Computed values

## Sc5Se2 (C2/c)
r2SCAN+rVV10 results
calculated band gap: 0.0 eV

## Sn2CuPd6 (P4_2/mnm), (110) surface
r²SCAN results
work function: 4.7 eV